Q: What does r2SCAN+rVV10 give for the band of the C-C stretch of CH bonded to two C and Hf (the lower in wavenumber of 2 such; one mode per cell) at the reacting site before the step O-Hf(C5H5)(NMe2)(OH)* + H2O → O-Hf(C5H5)(OH)2* + HNMe2 (earlier: HfCp(NMe2)3 binds at O-H and loses NMe2 as HNMe2, then H2O replaces the grafted group's NMe2 with OH, releasing HNMe2) on α-cristobalite SiO2(101) with 4.9 single silanols per nm² (1.6 nm² cell) (remark: not checked against measurements)?
A: The infrared intensity (per cell, field normal to the surface) is 0.1 km/mol.

Q: What does PBEsol give for the band of the antisymmetric deformation of CH3 bonded to N (mixed with the antisymmetric deformation of CH3 bonded to C; scissor of CH2 bonded to C and N; 7 modes per cell) at the reacting site after the step Hf(NEtMe)4 → Hf(NEtMe)3* + NEtMe* on bare Ge(100), with buckled dimers (p(2×2)) (1.3 nm² cell) (remark: not checked against measurements; another conformer than in r2SCAN+rVV10; the product may have lower forms; rough, from few k-points)?
A: The infrared intensity (per cell, summed over both in-plane directions) is 170 km/mol.

Q: What does r2SCAN+rVV10 give for the band of the skeletal bend at Ti bonded to three Ir and three N (one mode per cell) at the reacting site after the step Ti(NMe2)4 → Ti(NMe2)3* + NMe2* on adsorbate-free Ir(111) (1.0 nm² cell) (remark: not checked against measurements; the product may have lower forms)?
A: The infrared intensity (per cell, field normal to the surface) is 0.6 km/mol.

Q: What does PBEsol give for the band of the wag of NH2 bonded to Hf (mixed with the torsion of NH2 bonded to Hf; 3 modes per cell) at the reacting site after the step N-HfCl(NH2)2* + NH3 → N-Hf(NH2)3* + HCl (earlier: HfCl4 binds at N-H and loses Cl as HCl, then NH3 replaces the grafted group's Cl with NH2, releasing HCl (twice)) on β-Si3N4(0001) with surface densities of 6.0 nm⁻² for NH2 and 6.0 nm⁻² for NH (1.5 nm² cell) (remark: not checked against measurements; the product may have lower forms; less sure, as it couples to atoms that were held; rough, from few k-points)?
A: The infrared intensity (per cell, summed over both in-plane directions) is 330 km/mol.

Task: estimate the r2SCAN+rVV10 result for the band of the Mo-O stretch of O bonded to Hf and Mo (one mode per cell) at the reacting site before the step O-H* + O-MoO2Cl* → (O)2MoO2* + HCl (earlier: MoO2Cl2 binds at O-H and loses Cl as HCl) on hydroxyl-covered monoclinic HfO2(001) with 7.6 bridged OH groups per nm² (1.1 nm² cell) (remark: not checked against measurements).
Answer: infrared intensity (per cell, field normal to the surface) 20 km/mol

Task: estimate the r2SCAN+rVV10 result for the band of the antisymmetric deformation of CH3 bonded to C (mixed with the C-O stretch of O bonded to C and Ru; bend of CH bonded to two C and Ru; the 2nd highest in wavenumber of 3 such; one mode per cell) at the reacting site after the step Cu(acac)2 → Cu(acac)* + acac* on adsorbate-free Ru(0001) (1.0 nm² cell) (remark: not checked against measurements; the product may have lower forms).
Answer: infrared intensity (per cell, field normal to the surface) 0.1 km/mol

Q: What does PBEsol give for the band of the rock of CH3 bonded to Si (mixed with the antisymmetric Si-C stretch of CH3 bonded to Si; the lower in wavenumber of 2 such; 2 modes per cell) at the reacting site after the step Si-H* + SiMe3(NMe2) → Si-SiMe3* + HNMe2 on Si(111) with each topmost Si atom capped by a single H (1.2 nm² cell) (remark: not checked against measurements; the product may have lower forms; rough, from few k-points)?
A: The infrared intensity (per cell, summed over both in-plane directions) is 9.1 km/mol.

Task: estimate the HSE06-D3(BJ) result for the band of the antisymmetric deformation of CH3 bonded to N (mixed with the antisymmetric deformation of CH3 bonded to Si; 4 modes per cell) at the reacting site after the step SiMe3(NMe2) → SiMe3* + NMe2* on adsorbate-free MgO(100) (1.4 nm² cell) (remark: not checked against measurements; the product may have lower forms).
Answer: infrared intensity (per cell, field normal to the surface) 4.2 km/mol

Q: What does r2SCAN+rVV10 give for the band of the C-H stretch of CH3 bonded to C (the lower in wavenumber of 2 such; one mode per cell) at the reacting site after the step ZnEt2 → ZnEt* + Et* on bare Mo(110) (1.1 nm² cell) (remark: not checked against measurements; the product may have lower forms)?
A: The infrared intensity (per cell, field normal to the surface) is 6.3 km/mol.

Task: estimate the PBEsol result for the band of the antisymmetric W-O stretch of O bonded to Ga and W (mixed with the Ga-O stretch of O bonded to Ga and W; one mode per cell) at the reacting site after the step O-H* + O-WF5* → (O)2WF4* + HF (earlier: WF6 binds at O-H and loses F as HF) on amorphous InGaZnO4 with 6.9 OH/nm² (1.2 nm² cell) (remark: not checked against measurements; one small patch, and a learned potential made the glass; the product may have lower forms; rough, from few k-points).
Answer: infrared intensity (per cell, summed over both in-plane directions) 510 km/mol

Task: estimate the PBEsol result for the band of the Al-N stretch of NH2 bonded to Al (mixed with the rock of NH2 bonded to Al; motion of the slab's own bonds; 5 modes per cell) at the reacting site after the step N-H* + MoO2Cl2 → N-MoO2Cl* + HCl on AlN(10-10), with one NH2 on each top Al and one H on each top N (0.9 nm² cell) (remark: not checked against measurements; the product may have lower forms; rough, from few k-points).
Answer: infrared intensity (per cell, summed over both in-plane directions) 170 km/mol

Task: estimate the r2SCAN+rVV10 result for the band of the C-O stretch of CO bonded to Mo (the higher in wavenumber of 2 such; one mode per cell) at the reacting site after the step Mo(CO)6 → Mo(CO)5* + CO* on adsorbate-free Al(111) (1.1 nm² cell) (remark: not checked against measurements; the product may have lower forms).
Answer: infrared intensity (per cell, field normal to the surface) 870 km/mol

Task: estimate the PBEsol result for the band of the symmetric C-H stretch of CH3 bonded to Si (3 modes per cell) at the reacting site after the step SiMe3Cl → SiMe3* + Cl* on adsorbate-free TiN(100) (1.2 nm² cell) (remark: not checked against measurements; the product may have lower forms).
Answer: infrared intensity (per cell, field normal to the surface) 0.7 km/mol

Q: What does PBEsol give for the band of the bend of SiH bonded to two Ge and Si (the higher in wavenumber of 2 such; one mode per cell) at the reacting site before the step Cl* + H* → HCl(g) (at neighbouring atoms of two dimers in one row (Si-Cl and Si-H)) on otherwise clean Si0.25Ge0.75(001)-2×1 (2.5 nm² cell) (remark: not checked against measurements; rough, from few k-points)?
A: The infrared intensity (per cell, summed over both in-plane directions) is 760 km/mol.